r2SCAN+rVV10 run on monoclinic Mg1 O4 Te1 (space group P21/c) finished: bulk modulus K = 151 GPa
DFT-r2SCAN run on ScHf2N3 (space group Immm) finished: bulk modulus K = 260 GPa
r2SCAN+rVV10 run on orthorhombic Er1 I1 Se1 (space group Pmmn) finished: bulk modulus K = 22 GPa
DFT-r2SCAN run on hexagonal Ge1 N1 Ti2 (space group P63/mmc) finished: bulk modulus K = 180 GPa